First-principles data

Q: What does optB88-vdW//rev-vdW-DF2 give for the Cl-transfer step from adsorbed SiCl(CH₃)₃ to the Cu(111) surface, SiCl(CH₃)₃* → Si(CH₃)₃* + Cl* (remark: not checked against measurements)?
A: The ΔE_rxn (species adsorbed separately) is -0.04 eV.

Task: estimate the RPBE//rev-vdW-DF2 result for the SiF₂I_ads → SiFI_ads + F_ads step on the Ru/Si-terminated surface of CsCl-type RuSi(110) (remark: not checked against measurements).
Answer: ΔE_rxn (species adsorbed separately) 0.89 eV

Q: What does RPBE//rev-vdW-DF2 give for the reaction SiCl2SiCl3* → SiCl3* + SiCl2* on Si-terminated NiSi2(111) (remark: not checked against measurements)?
A: The ΔE_rxn (species adsorbed separately) is -0.17 eV.

Task: estimate the r2SCAN on r2SCAN+rVV10 geometries result for the reaction Si-CH3 + HF → Si-F + CH4 of one molecule with one Si-CH3 bond in Si₂₂C₂₂O₃₃H₆₆ supercell representing low-k OSG (SiCOH) with one terminal methyl per Si (mean over 3 typical bonds) (remark: the same calculation in r2SCAN+rVV10 missed its lab check on reaction energies; the glass is a bond-switching model).
Answer: reaction energy ΔE (from the isolated molecule and bare glass, byproduct released as gas, negative if favorable) -1.72 eV

Task: estimate the RPBE//rev-vdW-DF2 result for the reaction CHCHCHCHCCHC* → CCHCHCHCCHC* + H* on Ir(111) (remark: not checked against measurements).
Answer: ΔE_rxn (species adsorbed separately) -0.10 eV

Task: estimate the rev-vdW-DF2//r2SCAN+rVV10 result for the reaction MoO2Cl2 → MoO2Cl* + Cl* at a full inhibitor layer of acetylacetone (enol) (bound by Hacac → C5H7O2* + ½ H2; 3.3 per nm²), less one molecule per cell, on clean Mo(110) surface (1.54 nm² cell) (remark: not checked against measurements; its electronic state is in doubt).
Answer: ΔE_rxn (separated reactants → adsorbed products) -2.36 eV

Q: What does optB88-vdW//rev-vdW-DF2 give for the reaction Ta(NH2)Cp(CO)* → Ta(NH2)(Cp)* + CO* on N-terminated ε-TaN(10-11) (remark: this method puts whole depositions too far uphill)?
A: The ΔE_rxn (species adsorbed separately) is 0.85 eV.

Task: estimate the rev-vdW-DF2 on r2SCAN+rVV10 geometries result for the reaction Si-O + HCl → Si-Cl + H-O of one molecule with one Si-O bond in organosilicate glass (SiCOH) with 25% of the bridging O atoms replaced by CH₂ (Si₃₂C₁₆O₄₈H₃₂ supercell) (at one 1.63 Å bond picked for a low transition state, with the attacked Si bonded to 2 O and 2 C, and the leaving O to 2 Si at an angle of 134° to the bond) (remark: the same calculation in r2SCAN+rVV10 missed its lab check on reaction energies; the glass is a bond-switching model; the attacked bond doesn't fully break).
Answer: product-state energy with the free molecule plus empty glass as the zero of energy (negative = more stable) 0.65 eV